Computed values

r2SCAN+rVV10 gives CrZn3P4 (R-3m) a cell volume per atom of 18 Å3/atom.